compound & symmetry & system & theory & remark & result & experiment \\
\hline
monoclinic BiNa2SbTe4 & P2/m & silicon replacing antimony (Si_{Sb}), 1/4 substitution & DD-RSH-CAM & - & calculated widest DOS gap near the Fermi level EF 0.501 eV; total spin magnetic moment of the cell 1 μB; maximum atom-resolved spin moment 0.154 μB & - \\
MgTaIr2 & P4/mmm & - & DFT-LDA & - & density of electronic states g(E) within roughly 0.4 eV on either side of the Fermi level 0.582 states/eV per atom & - \\
Ti8GaC4 & C2/m & Mn substituting for Ti (site 2 of 2), 1 in 16 & r²SCAN+rVV10 & - & density of electronic states g(E) within roughly 0.4 eV on either side of the Fermi level 0.571 states/eV per atom & - \\
rhombohedral PtLa2Ba(11-20) surface & R-3m & 10.6 Å thick film & HISS & - & density of electronic states g(E) within roughly 0.2 eV on either side of the Fermi level 1.263 states/eV per atom & - \\
orthorhombic BiF2Cl(001) surface & Cmcm & 10.8 Å thick film & HSE06 hybrid DFT & - & calculated smallest direct gap 4.665 eV & - \\
orthorhombic Zn6Cu5Pd(010) surface & Cmmm & 17.2 Å thick film & HISS & - & E_vac − EF 4.38 eV & - \\
CdHgS2 & P3m1 & (11-20) surface, 10.4 Å film & HSE12s & - & calculated smallest direct gap 2.144 eV & - \\
Al2NiRh & - & (110)-cut slab, thickness ≈ 12 Å & DFT (PBEsol) & - & E_vac − EF 4.89 eV & - \\
SrMgBiI & R-3m & - & HSE06+D3 & - & unit-cell parameter a 4.782 Å; length of lattice vector c 45.19 Å; crystal density 4.984 g/cm³; average nearest-neighbor distance ⟨dNN⟩ 3.101 Å; average spacing between neighboring layers 15.06 Å & - \\
Hf3IrAl3Si2 & P-62m & (10-10) surface, 17.0 Å film & r²SCAN+D3(BJ) & - & density of electronic states g(E) within roughly 0.2 eV on either side of the Fermi level 0.516 states/eV per atom & - \\
rhombohedral LaRbSe2(11-20) surface & R-3m & 4.4 Å thick film & DFT (PBEsol) & - & γ_surf 0.48 J m⁻² & - \\
chalcopyrite AGSe & I-42d & palladium replacing silver (Pd_{Ag}), 1/10 substitution & HISS & - & calculated widest DOS gap near the Fermi level EF 1.891 eV; calculated occupied-unoccupied gap 1.891 eV; total spin magnetic moment of the cell 1 μB; maximum atom-resolved spin moment 0.718 μB & undoped AgGaSe2 (chalcopyrite, I-42d): band gap 1.83 eV (300 K) \\
ZrTi2PdO & I4/mcm & neutral Zr-on-Ti antisite, 30-atom cell, from the pure elements & SCAN+rVV10 & doubtful: it includes the strain energy of another functional's geometry & ΔEf 0.32 eV & - \\
triclinic Cu2C3S3 & P-1 & boron replacing carbon (B_{C}) (site 3 of 3), 1/12 substitution & r2SCAN meta-GGA & - & density of electronic states g(E) within roughly 0.4 eV on either side of the Fermi level 0.234 states/eV per atom & - \\
tetragonal Cu2YSb2S2O4 & I4/mmm & phosphorus replacing sulfur (P_{S}), 1/8 substitution & r²SCAN+D3(BJ) & - & density of electronic states g(E) within roughly 0.4 eV on either side of the Fermi level 0.263 states/eV per atom & - \\
CuMnGaS3 & P1 & neutral S vacancy (next to 1 Cu, 1 Ga and 2 Mn), 36-atom cell, from the pure elements & r2SCAN meta-GGA & - & ΔEf 3.52 eV & - \\
MgTaRh2 & P4/mmm & (110) surface, 8.6 Å film & MACE-MPA-0 (machine-learned potential) & - & γ_surf 1.71 J m⁻² & - \\
orthorhombic YK3B2O6 & Pnnm & chlorine replacing oxygen (Cl_{O}) (site 2 of 2), 1/24 substitution & HSE06 hybrid DFT & - & calculated widest DOS gap near the Fermi level EF 4.201 eV; total spin magnetic moment of the cell 1 μB; maximum atom-resolved spin moment 0.011 μB & - \\
SnSc2MgO6 & - & (10-10)-cut slab, thickness t ≈ 9 Å (ordered-cell indices) & DFT-LDA & - & E_vac − E_CBM 4.47 eV & - \\
tetragonal Al5PtIr4(110) surface & P4/mmm & 4.1 Å thick film & r2SCAN meta-GGA & - & γ_surf 2.27 J m⁻² & - \\
monoclinic InBa2Te4(100) surface & P21/m & 7.8 Å thick film & HISS & - & density of electronic states g(E) within roughly 0.2 eV on either side of the Fermi level 0.071 states/eV per atom & - \\
monoclinic WMgSe4 & P2/c & - & r2SCAN meta-GGA & - & average volume per atom 23.7 Å3/atom & - \\
monoclinic ZnLi2GeS4 & Pc & bismuth replacing germanium (Bi_{Ge}), 1/4 substitution & DFT-LDA & - & calculated widest DOS gap near the Fermi level EF 1.545 eV; calculated occupied-unoccupied gap 0.121 eV & undoped ZnLi2GeS4 (β, monoclinic, Pc): band gap 3.49 eV \\
tetragonal CuNi2Zr(100) surface & I4/mmm & 3.8 Å thick film & DFT-LDA & - & density of electronic states g(E) within roughly 0.2 eV on either side of the Fermi level 1.127 states/eV per atom & - \\